| formula | symmetry | theory | crystal density [g/cm^3] | energy relative to competing phases [meV atom⁻¹] | E_coh [eV/atom] | density of states at the Fermi energy [per eV per atom] |
|---|---|---|---|---|---|---|
| NiPtZn2 | P4/mmm | DFT (r2SCAN) | 12.40 | 32 | 3.74 | 0.27 |